* Ti3InO6 (space group R3, No. 146): MACE-MPA-0 (machine-learned potential) isotropic aggregate V_S 3.235 km s⁻¹, Debye temperature from elastic constants 482.7 K
* Y2ScAlO6 (space group R3, No. 146): MACE-MPA-0 (machine-learned potential) isotropic aggregate V_S 3.954 km s⁻¹, Debye temperature from elastic constants 568.4 K